Calculated properties

| Compound | Space group | Case | Theory | Bader charge of Pd (in the lowest state) [e] | Magnetic moment of Pd (in the lowest state) [μB] | Relaxation volume (in the lowest state) [Å³] | Shortest Pd-Si distance (in the lowest state) [Å] | Shortest Pd-Ti distance (in the lowest state) [Å] |
|---|---|---|---|---|---|---|---|---|
| titanium silicon carbide | P63/mmc | vacancy-assisted palladium migration, occupying the Si lattice site, associated with a missing Si atom | r2SCAN meta-GGA | -1.18 | 0 | 6.0 | 2.65 | 2.73 |